Calculated properties

A Ru_Co center in Co₃Si (space group #194) (1 in every 18 substituted) was studied in PET-OMat-S (machine-learned potential), where its substitutional energy equals 0.44 eV.

Br substituting for Se (site 2 of 2) in Pb6SSe2Te3 (space group P3m1) (1 in 8) was studied in SOGGA (remark: doubtful: it includes the strain energy of another functional's geometry), where its substitutional energy equals -0.28 eV.

A S_P center (next to 3 Mo and 3 W) in TaW₂MoP₄ (space group #156) (1 in every 16 substituted) was studied in r2SCAN+D3(BJ)-ATM, where its substitutional energy equals 0.66 eV.

A Ge_Si center (site 1 of 2) in Nb₂IrPdSi₂ (space group #26) (1 in every 8 substituted) was studied in DFT (PBEsol), where its substitutional energy equals 0.81 eV.

Within r2SCAN+rVV10, a Ni_Sn center in NaCl-type SnTe (1 in every 16 substituted) is found to have a substitutional energy of 1.45 eV.

A Co_Cu center in Ti₃CuAl₂ (space group #10) (1 in every 4 substituted) was studied in r2SCAN meta-GGA, where its substitutional energy equals 0.04 eV.

A Sb_Se center (site 1 of 4) in Pt₅Se₈Te₂ (space group #2) (1 in every 16 substituted) was studied in SevenNet-l3i5 (machine-learned potential) (remark: doubtful: it includes the strain energy of another functional's geometry), where its substitutional energy equals 0.15 eV.

An As_Ge center (9-fold site) in LaNi₆Ge₄ (space group #187) (1 in every 12 substituted) was studied in DFT (PBEsol), where its substitutional energy equals 0.00 eV.

An As_N center (next to 3 Be and 1 P) in Be₂PN₃ (space group #36) (1 in every 18 substituted) was studied in HSE06 hybrid DFT (remark: doubtful: two programs disagree under PBEsol), where its substitutional energy equals 6.58 eV.

Within r2SCAN meta-GGA, a Lu_Y center in MgYPt₂P₂ (space group #194) (1 in every 6 substituted) is found to have a substitutional energy of 0.39 eV.

A Pb_In center (next to 12 Cu, 3 In and 1 Mg) in MgCu₈In₃ (space group #156) (1 in every 9 substituted) was studied in PET-MAD-S 1.6 (machine-learned potential), where its substitutional energy equals 0.71 eV.

Within PET-MAD-S 1.6 (machine-learned potential), Sn substituting for Al in Ga3AlN4 (space group Fmm2) (1 in 4) is found to have a substitutional energy of 3.55 eV.

A Fe_Mn center in MnNiCu₂ (space group #139) (1 in every 9 substituted) was studied in MACE-MPA-0 (machine-learned potential), where its substitutional energy equals 0.48 eV.

Within MACE-MPA-0 (machine-learned potential), a Sc_Zr center (site 1 of 2) in HfZr₄Co₅ (space group #123) (1 in every 16 substituted) is found to have a substitutional energy of -0.29 eV.

Within PET-OMat-S (machine-learned potential), Bi substituting for Zr in ZrTiO4 (space group P2/c) (1 in 4) is found to have a substitutional energy of 7.56 eV.

A F_O center (next to 2 Sn) in Ba₃ScSn₂O₉ (space group #164) (1 in every 18 substituted) was studied in HSE06 hybrid DFT, where its substitutional energy equals -3.87 eV.